We ran PBEsol ΔSCF on r2SCAN geometries on an O(i) center in rock-salt MgO (charge 0, atom: O with 1 O at 1.43 Å and 3 Mg at 1.92 Å, part of the defect) (remark: such values missed their lab check) and found that its ΔBE(O 1s) vs. defect-free bulk is 1.84 eV.

When gaseous MoCl4(PMe3)2⁻ (quartet, anion of: tetrachlorobis(trimethylphosphine)molybdenum) is calculated with ωB97X-D3(BJ), the Mo Hirshfeld charge is 0.30 e, the lowest Hirshfeld partial charge on any Cl atom is -0.37 e, the most positive Cl net atomic charge by Hirshfeld partitioning is -0.36 e, the Hirshfeld charge on each trimethylphosphine ligand is 0.09 e, the Hirshfeld spin population on the Mo atom is 2.40 and the lowest Hirshfeld atomic spin density among the Cl atoms is 0.10.

We ran PBEsol + transition-state theory with r2SCAN vibrations on Ni2Si (Pnma, orthorhombic) (Ni excess of 0.2 at.%) (remark: the same calculation in r2SCAN missed its lab check on diffusion in compounds; a lower path may exist) and found that its activation energy for net-transport (not tracer) diffusion of Ni along the b axis at 300 °C is 1.93 eV, its log10 of the mass-transport (non-tracer) diffusion coefficient of Ni along the b axis in cm²/s at 100 °C is -28.9, its log10 of the mass-transport (non-tracer) diffusion coefficient of Ni along the b axis in cm²/s at 300 °C is -20.8 and its log10 of the mass-transport (non-tracer) diffusion coefficient of Ni along the b axis in cm²/s at 400 °C is -18.2.

We ran r2SCAN+rVV10 on monoclinic (P21/c) HfO2 with Mg on 3.12% of the cation sites and compensating vacancies on 1.56% of the O sites (clamped to the polar phase's (111) plane at -1% biaxial strain, in its own lowest orientation, one quasi-random Hf31MgO63 cell) (remark: the monoclinic phase is strongly distorted) and found that its average Z*_Born(Mg) is 2.26 e, its average Z*_Born(Hf) is 5.15 e and its average Z*_Born(O) is -2.57 e.

When gaseous RuO2Br2 (name: dibromodioxoruthenium) is calculated with B2GP-PLYP-D3(BJ)//ωB97X-D3(BJ), the singlet–triplet electronic energy gap (E_T − E_S) is 0.87 eV.

When a C(Si)-Au(Si) pair in diamond cubic Si (Fd-3m, cubic) (total magnetization (μB): 0 for q = +1, 1 for q = 0) is calculated with r2SCAN meta-GGA (remark: such energies were too low in their lab check), the vertical luminescence energy for conduction-band electron capture, initial defect charge +1 is 0.61 eV, the optical ionization energy (vertical) for electron detrapping from charge 0 is 0.73 eV and the vertical optical transition energy for hole ionization at q = +1 is 0.16 eV.

We ran r2SCAN meta-GGA on a Ga atom (bonded to 5 O; to 4 O without the defect; 3.72 Å from the defect) at interstitial H (charge -1; as H on metal; nearest metals Zn at 1.6 Å, Ga at 2.2 Å, Ga at 2.4 Å, Ga at 2.9 Å and Ga at 3.0 Å) in amorphous Ga-Zn mixed oxide with a molar Ga-to-Zn ratio of 1:1 (remark: not checked against measurements; a learned potential made the glass; usually not the lowest form at this charge; without the cell's charged background, about 0.2 eV higher per unit of positive charge; with the core hole its sign may differ) and found that its initial-state gallium 1s core-electron binding energy minus its mean value in the film without defects is -0.22 eV and its initial-state Ga 1s core-level binding energy shift relative to the same atom in the defect-free structure is -0.14 eV.

When the surface dissociation step IrH(CO)3* + * → Ir(CO)3* + H* on Al/Ir-terminated IrAl(110) is calculated with harmonic transition-state theory on r2SCAN+rVV10//rev-vdW-DF2 (remark: the same calculation in rev-vdW-DF2 missed its lab check on barriers), the log10 of the forward rate constant in s⁻¹ at 200 °C is 12.7, the log10 of the forward rate constant in s⁻¹ at 300 °C is 12.8, the log10 of the forward rate constant in s⁻¹ at 400 °C is 12.9 and the log10 of the reverse rate constant in s⁻¹ at 300 °C, per site at unit coverages is 7.2.

When an interstitial O2 molecule in amorphous In-Ga-Zn oxide (In:Ga:Zn = 1:2:1) (at a site beside a void where it rests at charge 0 as a triplet O2 molecule, with O bonded to no metal, and O bonded to no metal) is calculated with r2SCAN meta-GGA (remark: a learned potential made the glass; not checked against measurements, and a related check on crystals missed; one site in one model; in a larger cell the conduction band may take its electrons), the (0/2-) transition level below the conduction band is 0.26 eV and the (-/2-) double acceptor level below the conduction band is 0.00 eV.

When Si substituting for C close to the interface of SiO2 with the polar 4H-SiC surfaces (5.8 Å into 4H-SiC from interface 2 (C face, (000-1), 4H-SiC/SiO2), site bonded to 4 Si) is calculated with r2SCAN meta-GGA (remark: one site in one model; one charge is only metastable; the same calculation in HSE06 missed its lab check), the ε(+2/+1) − E_VBM, 4H-SiC is -0.30 eV.

We ran r2SCAN meta-GGA on a F(i) center in Ag (Fm-3m, cubic) (energetically favored site, fluorine surrounded by 6 Ag, supplied by HF decomposition giving off H2) (remark: not checked against measurements) and found that its energy of solution ΔE_sol (ZPE not included) is 1.57 eV and its solution energy E_sol including zero-point energy is 1.50 eV.

When Si on Ca's site in CaF2 (Fm-3m) is calculated with r2SCAN with HSE06 band edges, the ZPL energy for hole capture by the -1 charge state is 7.80 eV, the structural relaxation energy after a defect of charge -1 captures a hole is 2.39 eV, the avg. phonon energy (h⁺ capture at q = -1) is 36 meV, the lower bound on the HR factor for hole capture at charge -1 is 66.8, the classical barrier for nonradiative hole capture in charge state -1 is 3.06 eV and the FWHM at 300 K of the luminescence from hole capture by a centre of charge -1 is 0.89 eV.

We ran ωB97X-D3(BJ) on gaseous HfH3(SH)⁻ (doublet, anion of: trihydrido(sulfanyl)hafnium) and found that its hafnium–hydrogen distance (centre to ligand) is 1.927 Å, its Hf–S separation is 2.477 Å, its smallest H–Hf–H bond angle is 100 degrees, its largest H–Hf–H bond angle is 122 degrees, its smallest ∠(H–Hf–S) is 105 degrees and its largest H–Hf–S bond angle is 128 degrees.

When V_O near the a-Al2O3/a-In3GaZn2O8 interface (1.4 Å into the amorphous Al2O3 from interface 2, total charge +2, reaction: H in the O vacancy + H on a nearby anion → the vacancy + H2) is calculated with HSE06 hybrid DFT (remark: one path at one site in one model; the reactants have a lower arrangement; not checked against measurements), the energy barrier from the initial state to the transition state is 1.28 eV.

We ran r2SCAN meta-GGA on a free-standing 3.08 nm thick (10-10) film of MoP (P-6m2) (22 atomic layers, unlike faces with the top one P-terminated, 300 K, current along [0001], by projection on atomic spheres) and found that its ballistic conductance projected onto layer 1 from the top (P), normalised to the total is 2.0 %, its ballistic conductance projected onto layer 2 from the top (Mo), normalised to the total is 13.6 %, its ballistic conductance projected onto layer 3 from the top (P), normalised to the total is 0.8 %, its ballistic conductance projected onto layer 4 from the top (Mo), normalised to the total is 7.8 %, its ballistic conductance projected onto layer 5 from the top (P), normalised to the total is 0.7 % and its ballistic conductance projected onto layer 6 from the top (Mo), normalised to the total is 7.8 %.

We ran B2GP-PLYP-D3(BJ)//ωB97X-D3(BJ) on SiFBrI⁺ formation from gas-phase SiF2BrI (e⁻ + SiF2BrI → SiFBrI⁺ + F + 2e⁻) (remark: not checked against measurements) and found that its thermodynamic energy threshold E_thr at 0 K is 14.14 eV.

When an In atom (bonded to 5 O at 2.11 to 2.37 Å) in non-crystalline In–Ga–Zn oxide with [In]:[Ga]:[Zn] = 2:1:1 (defect-free, melt-quenched sample 4) is calculated with r2SCAN meta-GGA (remark: such values missed their lab check, which had only other elements; a learned potential made the glass), the C_Q(¹¹⁵In) is -210 MHz and the EFG tensor asymmetry is 0.51.

When monoclinic (P21/c) ZrO2 where Gd and Ti occupy 6.25% and 3.12% of the cation sites and compensating vacancies occupy 1.56% of the O sites (fully relaxed, single Zr29Gd2TiO63 SQS) is calculated with r2SCAN meta-GGA (remark: not checked against measurements), the average high-frequency dielectric constant ε_∞ is 4.81.

We ran r2SCAN meta-GGA on an O atom (neighbours Zn at 1.97 Å (which has 4 O), Zn at 2.00 Å (4 O), In at 2.08 Å (5 O), In at 2.37 Å (5 O); 2.54 Å from the defect) at an O vacancy holding two H (charge 0; as two H on metals; the missing O was bonded to 3 In and 1 Zn; nearest metals In at 2.1 Å, Zn at 2.1 Å, In at 2.2 Å, In at 2.6 Å and Zn at 2.9 Å) in amorphous In-Zn mixed oxide with a molar In-to-Zn ratio of 1:3 (remark: such values missed their lab check; a learned potential made the glass) and found that its ¹⁷O quadrupolar coupling constant C_Q is -3.39 MHz and its EFG tensor asymmetry is 0.64.

We ran r2SCAN ΔSCF on r2SCAN+rVV10 geometries on a C atom (in C3H7ClSi; bonded to 2 H and 2 C) of the adsorbed product of the step O-H* + O-Si(nPr)Cl2* → (O)2Si(nPr)Cl* + HCl (earlier: Si(nPr)Cl3 binds at O-H and loses Cl as HCl) on OH-terminated amorphous SiO2 (4.1 OH nm⁻²) (surface concentration Γ = 0.69 nm⁻²) (remark: not checked against measurements; one small patch, and a learned potential made the glass; the surface is metastable, as it has a lower form; the product may have lower forms) and found that its core-level C 1s binding-energy shift (relative to C bonded to 2 H and 2 C in gaseous Si(nPr)Cl3) is -0.53 eV, its initial-state part of the C 1s shift (relative to C bonded to 2 H and 2 C in gaseous Si(nPr)Cl3) is 0.05 eV and its final-state (screening) part of the C 1s shift (relative to C bonded to 2 H and 2 C in gaseous Si(nPr)Cl3) is -0.58 eV.

We ran PBE0-D3(BJ)//ωB97X-D3(BJ) on gaseous RuO2F⁺ (triplet, cation of: fluorodioxoruthenium) (remark: the singlet is spin-contaminated, so the true gap may differ much; a ground state's spin is unsure) and found that its electronic energy difference (singlet minus triplet) is 0.09 eV.

When the reaction Y(hfac)3* → Y vacancy + Y(hfac)3(g) at a top Y atom (originally bonded to 8 F) on (010) YF3 (lateral cell area of 1.66 nm²) is calculated with RPBE//r2SCAN+rVV10 (remark: not checked against measurements; a state may be metastable; crowded by its periodic images), the desorption energy of the etching product is -2.07 eV.

We ran LAK on r2SCAN geometries on an In atom (bonded to 4 O; to 5 O without the defect; 2.53 Å from the defect) at an O vacancy (charge +2; the missing O was bonded to 4 In; nearest metals In at 2.5 Å, In at 2.6 Å, In at 2.6 Å, In at 2.8 Å and In at 3.3 Å) in a-In2O3 (remark: such values missed their lab check, which had only other elements; a learned potential made the glass; the sign means little, as η is near 1) and found that its C_Q(¹¹⁵In) is 234 MHz.

When monoclinic (P21/c) HfO2 with La on 6.25% of the cation sites, Ce on 3.12% of the cation sites and compensating vacancies on 1.56% of the O sites (stress-free, one quasi-random Hf29La2CeO63 cell) is calculated with DFT (PBEsol) (remark: not checked against measurements), the average high-frequency dielectric constant ε_∞ is 5.05.

We ran ωB97M-V/SMD//B3LYP-D4 on Si–N bond cleavage by F⁻ in the silicon nitride cluster model Si(NH2)2F-NHSiH3 in aqueous solution (no further explicit waters, etchant at 1 mol/L, associative path) (remark: this method missed its lab check; with so few waters the separated reactants lie too high, so the etchant seems too reactive; ωB97M-V's Si-N barriers are far below those from measured etch rates) and found that its activation free energy at 25 °C (largest rise from the reactants or any earlier minimum) is 127.0 kJ/mol, its log10 of the Eyring rate constant per bond (s⁻¹) at 25 °C and 1 M etchant is -9.5 and its log_10 of the second-order transition-state theory rate constant per bond in M⁻¹ s⁻¹ (25 °C, dilute limit) is 0.5.

When an O atom (of a hydroxyl; neighbours Zn at 1.97 Å (which has 4 O), Zn at 2.01 Å (5 O), Zn at 2.05 Å (4 O); H at 0.980 Å; 0.98 Å from the defect) at interstitial H (charge +1; as a hydroxyl; nearest metals Zn at 2.3 Å, Zn at 2.4 Å, Ga at 2.5 Å, Zn at 2.5 Å and Zn at 2.6 Å) in amorphous Ga-Zn mixed oxide with a molar Ga-to-Zn ratio of 1:2 is calculated with LAK on r2SCAN geometries (remark: such values missed their lab check; a learned potential made the glass), the ¹⁷O quadrupolar coupling constant C_Q is -5.42 MHz and the EFG tensor asymmetry is 0.12.

When B4LaOs4 (P42/n, tetragonal) (after r2SCAN structural relaxation) is calculated with r2SCAN + Boltzmann transport with a constant mean free path (remark: not checked against measurements), the transverse ordinary magnetoresistance Δρ/ρ_0 (three-axis mean, B × mean free path = 100 T·nm) is 2.7 %, the transverse ordinary magnetoresistance Δρ/ρ_0 (three-axis mean, B × mean free path = 1000 T·nm) is 59 %, the three-axis-averaged longitudinal orbital magnetoresistance at Bλ = 100 T·nm is 1.2 % and the three-axis-averaged longitudinal orbital magnetoresistance at Bλ = 1000 T·nm is 23 %.

When an O vacancy near the interface of amorphous Al2O3 on β-Ga2O3(-201) (5.4 Å into the amorphous Al2O3 from interface 2, at a site bonded to 3 Al, Fermi level at the VBM of β-Ga2O3, against O2 molecules) is calculated with HSE06 hybrid DFT (remark: one site in one model; not converged with the cell's size; not checked against measurements), the ΔH_f (q = +1) is 2.10 eV.

When the aqueous cleavage of the Ge-H bond of Ge(GeH3)F2-H (a cluster model of germanium) by HF (3 further explicit waters, etchant at 1 mol/L, associative path) is calculated with ωB97M-V/SMD//B3LYP-D4 (remark: this method missed its lab check; the change with temperature is unreliable; ωB97M-V's barriers for Ge and SiGe are far above those from measured etch rates), the activation free energy at 80 °C (largest rise from the reactants or any earlier minimum) is 125.7 kJ/mol and the log10 of the Eyring rate constant per bond (s⁻¹) at 80 °C and 1 M etchant is -5.7.

When the isolated neutral B–Ta diatomic system (spin treatment: unrestricted, state: lowest found) is calculated with scalar-relativistic MP2 (remark: unlike r2SCAN's), the N↑ − N↓ at 0.25 Å separation is 2, the N↑ − N↓ at 0.35 Å separation is 2, the N↑ − N↓ at 0.7 Å separation is 2, the N↑ − N↓ at 0.8 Å separation is 2 and the N↑ − N↓ at 1.8 Å separation is 2.

We ran rev-vdW-DF2//r2SCAN+rVV10 on the reaction NH3(g) + H* → NH2* + H2(g) (exchange with a surface group; the two bonds swap partners) at a surface Si atom at a step's edge on H-covered 4H-SiC(000-1) with bilayer steps (2.62 nm² cell) (remark: not checked against measurements) and found that its adsorption energy of the reactant before it reacts (negative values mean binding) is -0.21 eV, its reaction energy from separated reactants to separated products is -0.34 eV, its ΔE_rxn from the separated reactants to the adsorbed products, prior to desorption is -0.40 eV and its desorption energy E_des (gaseous product) is 0.06 eV.

We ran r2SCAN meta-GGA on S on N's site in β-Si3N4 (P63/m) (charge -3, on the N site with 3 Si at 1.73 to 1.74 Å) (remark: such values missed their lab check) and found that its N 1s BE(defective) − BE(pristine), initial state only, 2-atom mean for the lower-valued of 2 kinds of site at 2.6 Å from the defect centre is -2.19 eV, its mean N 1s BE shift vs. defect-free bulk in the initial-state approximation (2 atoms 2.6 Å from the defect centre, higher-valued of 2 groups at this distance) is -1.81 eV, its initial-state N 1s core-level binding-energy shift relative to the perfect crystal (single atom 3.3 Å from the defect center, lower value of the 2 inequivalent sites at that distance) is -1.81 eV, its N 1s BE(defective) − BE(pristine), initial state only, single atom, higher-valued of 2 kinds of site at 3.3 Å from the defect centre is -1.69 eV, its initial-state shift in N 1s core-electron binding energy (ΔCEBE) from its perfect-crystal value, for a single atom 3.4 Å from the defect center is -1.49 eV and its initial-state N 1s core-level binding-energy shift relative to the perfect crystal (single atom 3.5 Å from the defect center, lower value of the 2 inequivalent sites at that distance) is -1.44 eV.